- ReSSe in R3m, rhombohedral: PBE+D3(BJ) cell volume per atom 18.0 Å^3/atom